We ran DFT (PBE) on rock-salt SiC (Fm-3m) (+3% biaxial strain in the (001) plane, other dimensions held) and found that its density of states within about 0.2 eV of the Fermi level is 0.183 states/eV per atom, its mean Fermi velocity is 5.246 10⁵ m/s, its energy relative to the unstrained cell is 24.01 meV/atom and its mean in-plane stress, positive in tension is 14.11 GPa. When Ni$_3$B (#62) (ε_[010] = -2.4%, uniaxial) is calculated with r2SCAN meta-GGA, the density of states within about 0.4 eV of the Fermi level is 0.843 states/eV per atom, the energy relative to the unstrained cell is 3.969 meV/atom and the uniaxial stress, positive in tension is -5.743 GPa.